Calculations on Al3In3As4P2 (space group Cm) (at 1 gigapascals) with evGW@r²SCAN yield a theoretical band gap of 1.93 eV.

Calculations on A15 PtV3 (uniaxial strain ε = -2% along [111]) with DFT (r2SCAN) yield a theoretical band gap of 0.00 eV. In the lab, unstrained PtV3 (A15, Pm-3n) shows a band gap of 0 eV (a metal, no gap).

With DFT (PBEsol), we obtain for Ag2CdSnS2Se2 (space group Aem2) a theoretical band gap of 0.00 eV.

With CAM-B3LYP, we obtain for WIn6O12 (space group R-3) a theoretical band gap of 6.81 eV.